Simulation summary

1. Mn2CoSi3 in P63/mcm: DFT-r2SCAN calculated energy gap 0.00 eV
2. FePS3 in C2/m: DFT-HSE06 calculated smallest direct band-gap energy Eg,dir 2.76 eV